When trigonal NaTlTcCl6 in P-31c, No. 163 is calculated with r²SCAN+rVV10, the m*_DOS (electrons) is 7.3 m_0, the conduction band effective density of states N_c at room temperature is 4.9e+20 cm⁻³, the ΔE to next CB (same spin) is 0.00 eV, the effective mass of holes is 2.2 m_0, the density of states effective mass of holes is 3.8 m_0 and the hole effective density of states (Nv) at room temperature is 1.9e+20 cm⁻³.